Computed values

compound & symmetry & method & result & experiment \\
\hline
CrSnF$_{4}$ & I4/mcm, no. 140 & r2SCAN+U & volume 14.7 Å^3/atom & - \\
Cs$_{2}$Tl$_{3}$I$_{7}$ & Amm2, no. 38 & r2SCAN+rVV10 & net magnetic moment μ 0.00 Bohr magnetons per atom & - \\
RbMn3CrO8 & Cm & r2SCAN+rVV10 & bulk modulus B 169 GPa & - \\
Cs$_{4}$Na$_{5}$Sb$_{3}$ & P-43m, no. 215 & HSE06 & calculated E$_{g}$ (direct) 0.51 eV & - \\
Mn2GeO6 & P42/mnm & r2SCAN & volume 9.2 Å^3/atom & - \\
Cs$_{3}$SrTlPb$_{3}$ & P2$_{1}$/m, no. 11 & HSE06 & calculated energy gap 0.31 eV & - \\
VPO$_{4}$·2H$_{2}$O & P2$_{1}$/c, no. 14 & r2SCAN+U+rVV10 & calculated E$_{g}$ (direct) 1.46 eV & - \\
MgMnS$_{2}$ & Pbcn, no. 60 & r2SCAN & max. atomic moment 4.31 Bohr magnetons; μ_0M_s 0.00 T; energy of the lowest non-ferromagnetic order relative to the ferromagnetic state -99 meV per magnetic atom & - \\
CoF$_{4}$ & I-43m, no. 217 & r2SCAN & net magnetic moment μ 1.00 Bohr magnetons per atom & - \\
TiTc$_{2}$O$_{6}$ & P4$_{2}$/mnm, no. 136 & r2SCAN & heat of formation -2.22 eV per atom & - \\
LuPt$_{2}$Sn & P6$_{3}$/mmc, no. 194 & r2SCAN & net magnetic moment μ 0.00 Bohr magnetons per atom & - \\
NaBaBi & F-43m, no. 216 & HSE06 & calculated energy gap 1.27 eV & - \\
Mn$_{9}$O$_{8}$Cl$_{2}$ & R-3m, no. 166 & r2SCAN & volume 12.3 Å^3/atom & - \\
cubic CaF$_{2}$ & - & HSE06 & calculated energy gap 9.35 eV & band gap 11.92 eV \\
CaN & R-3m, no. 166 & r2SCAN & calculated energy gap 0.00 eV & - \\
La$_{2}$Rh & Pnma, no. 62 & PBE & density ρ 7.38 g/cm3; formation energy ΔE$_{cp}$ relative to the most competing phases 27 meV per atom; cohesion energy 5.27 eV per atom; electronic DOS g(E$_{F}$) 1.01 per eV per atom & - \\
Sc$_{5}$B$_{4}$N$_{3}$ & P-3m1, no. 164 & PBE & density ρ 3.99 g/cm3; formation energy ΔE$_{cp}$ relative to the most competing phases 14 meV per atom; cohesion energy 6.48 eV per atom; electronic DOS g(E$_{F}$) 0.19 per eV per atom & - \\
K$_{4}$PtTe$_{4}$ & Pmmm, no. 47 & optB86b-vdW & net magnetic moment μ 0.00 Bohr magnetons per atom & - \\
Ce$_{3}$Cr$_{2}$N$_{6}$ & I4/mmm, no. 139 & r2SCAN & net magnetic moment μ 0.00 Bohr magnetons per atom & - \\
CoFeO$_{3}$(OH) & C2/m, no. 12 & r2SCAN+rVV10 & density ρ 5.33 g/cm3; cohesion energy 4.66 eV per atom; electronic DOS g(E$_{F}$) 0.18 per eV per atom & - \\
LiBC$_{4}$N$_{4}$ & P-43m, no. 215 & HSE06 & calculated E$_{g}$ (direct) 8.19 eV; density ρ 1.22 g/cm3; formation energy ΔE$_{cp}$ relative to the most competing phases 448 meV per atom & density 1.228 g/cm³ (cubic, calculated from X-ray cell) \\
EuGa2H8 & I-4 & r2SCAN & calculated energy gap 1.16 eV & - \\
Cs$_{2}$CrSe$_{2}$ & Ibam, no. 72 & r2SCAN & calculated E$_{g}$ (direct) 0.85 eV & - \\
I5PdRb2 & Cmmm & HSE06 & calculated energy gap 0.52 eV & - \\
Sc$_{7}$Ni$_{6}$Sb$_{7}$ & I-4m2, no. 119 & PBE & density ρ 6.36 g/cm3; formation energy ΔE$_{cp}$ relative to the most competing phases 13 meV per atom; cohesion energy 4.71 eV per atom; electronic DOS g(E$_{F}$) 0.09 per eV per atom & - \\
Cu$_{4}$CrTeBr$_{6}$ & I-4m2, no. 119 & r2SCAN+U & bulk modulus B 26 GPa & - \\
Mn$_{2}$Fe$_{2}$Rh$_{4}$B & P4/mmm, no. 123 & r2SCAN & density ρ 9.03 g/cm3; cohesion energy 5.05 eV per atom; electronic DOS g(E$_{F}$) 0.39 per eV per atom & - \\
Pd2AgSi & Cmcm & r2SCAN & heat of formation -0.42 eV per atom & - \\
Pb$_{3}$Tc$_{4}$O$_{12}$ & P4/mmm, no. 123 & r2SCAN & heat of formation -1.49 eV per atom & - \\
NbI$_{3}$Br & Cm, no. 8 & r2SCAN+D4 & heat of formation -0.71 eV per atom & - \\
Ra$_{2}$YPaO$_{6}$ & C2/m, no. 12 & TASK & calculated TASK band gap indirectness (E$_{dir}$ − E$_{g}$) 0.02 eV & - \\
Na$_{2}$CdGeO$_{4}$ & I-4, no. 82 & r2SCAN & density ρ 4.22 g/cm3; formation energy ΔE$_{cp}$ relative to the most competing phases 17 meV per atom; cohesion energy 4.07 eV per atom & - \\